compound	space group	case	theory	remark	result	measured
La₃SbTe₃	P2₁3	-	DFT (PBEsol)	-	bulk modulus 59 GPa	-
LaYAl₂O₆	Pmn2₁	-	hybrid DFT (HSE06)	-	calculated lowest direct bandgap 6.25 eV; calculated band gap including spin-orbit coupling 6.22 eV	-
NaSbO2	C2/c	-	the study of doping limits (r2SCAN, against HSE06's band edges)	-	p-type doping limit above the VBM 0.87 eV; CBM energy minus n-type Fermi-level pinning energy 0.18 eV; lower of the n-type and p-type doping limits 0.18 eV	-
MgTiGa2B3	R-3m	(0001) surface	DFT (r2SCAN)	-	work function Φ 4.5 eV	-
Ti2BCl2	R-3m	-	r2SCAN+rVV10	-	cell volume per atom 16 A^3/atom	-
Sc₅Zr₃N₈	R-3m	-	r2SCAN+rVV10	-	calculated band gap Eg 0.0 eV	-
Pd₃AuB	Pm-3m	-	DFT (r2SCAN)	-	magnetic moment per atom 0.0 Bohr magnetons per atom	-
double perovskite strontium magnesium tungstate	I4/m	-	hybrid DFT (HSE06)	-	calculated lowest direct bandgap 4.50 eV; calculated band gap including spin-orbit coupling 4.46 eV	optical gap 3.6 eV (onset of absorption, approximate)
Tc₆CoIr₃	P2₁/m	-	DFT (r2SCAN)	-	Young modulus 481 GPa	-
PdPtTlIn	Cmcm	-	DFT (PBEsol)	-	ΔEf -0.3 eV atom⁻¹	-
Ca₂Sc₂O₅	Pnma	-	r2SCAN+rVV10	-	elastic shear modulus 58 GPa; Young modulus 149 GPa	-
Pd₃Au₇	P-6	-	DFT (r2SCAN)	-	bulk modulus 162 GPa	-
chalcopyrite CaGeN₂	-	-	DD-r2SCANH with spin-orbit coupling	-	calculated band gap Eg 4.7 eV	-
actinium iodide	P2₁/m	-	Slack's formula on r2SCAN+rVV10's elastic constants	-	κ_lat at 300 K from Slack's equation 0.4 W m⁻¹ K⁻¹	-
(0001)-oriented KY₂SbTe₂ surface	P-3m1	-	r2SCAN+rVV10	may be polar	specific surface energy 0.8 J m-2	-
ordered Cd₀.₅Zn₀.₅SiP₂	I-4	-	hybrid DFT (HSE06)	-	ΔEf -0.3 eV atom⁻¹	-
(110)-oriented IrSn₂ surface	Fm-3m	-	DFT (r2SCAN)	-	specific surface energy 1.0 J m-2	-
CoScO₃ perovskite	-	-	DFT (r2SCAN)	-	cell volume per atom 9 A^3/atom	-
Ba₃SnO	P6₃/mmc	substitutional La on the Ba site	a hydrogen-like model (on r2SCAN+rVV10's band mass)	a hydrogen-like estimate	depth of the La donor level below the CBM 0.00 eV; depth ΔE of the deepest defect level from the closer of Ec and Ev 0.00 eV	-
Pt₄Cu₃Ga	I4/mmm	-	DFT (r2SCAN)	-	calculated band gap Eg 0.0 eV	-
Zr3In2C2	P-3m1	-	DFT (r2SCAN)	-	magnetic moment per atom 0.0 Bohr magnetons per atom	-
Th₃PuTiN₅	Imm2	-	DFT (r2SCAN)	the magnetic order is undecided	largest site-resolved magnetic moment 4.29 Bohr magnetons; volume magnetization μ0M 0.00 T; magnitude of the spin polarisation of the Fermi-level density of states 0.00 %; magnetic energy difference ΔE = E_other − EFM (lowest-energy other order) -4 meV per magnetic atom	-
tin sesquiselenide	R-3m	-	r2SCAN+rVV10	-	cell volume per atom 27 A^3/atom	-
MnCu₃As₂	P4/nmm	-	DFT (r2SCAN)	-	largest site-resolved magnetic moment 3.92 Bohr magnetons; volume magnetization μ0M 0.00 T; magnitude of the spin polarisation of the Fermi-level density of states 0.00 %; magnetic energy difference ΔE = E_other − EFM (lowest-energy other order) -96.6 meV per magnetic atom	-
Ba₁₆BeV₇F₄₈	P-1	-	r2SCAN+U	the magnetic order is undecided	magnetic moment per atom 0.0 Bohr magnetons per atom	-
ErCu₄Au	F-43m	-	DFT (r2SCAN)	-	cell volume per atom 14 A^3/atom	-
ScZrW₃C₅	P3m1	-	DFT (r2SCAN)	-	ΔEf -0.4 eV atom⁻¹	-
(31-1)-oriented W₄IrB₄ surface	C2/m	-	DFT (r2SCAN)	-	work function Φ 4.9 eV	-
Tb₂TeS₂	Immm	-	DFT (r2SCAN)	-	bulk modulus 52 GPa	-
Ca₂CrTc₂O₁₂	C2/c	-	DFT (r2SCAN)	-	elastic shear modulus 24 GPa; Young modulus 62 GPa	-
Cu₂SbTe₂	R-3m	-	DFT (r2SCAN)	-	ΔEf -0.1 eV atom⁻¹	-
ordered Cd₀.₅Zn₀.₅O	P3m1	neutral O-site vacancy	DFT (r2SCAN)	-	total magnetic moment change ΔM upon vacancy formation 0.00 Bohr magnetons	-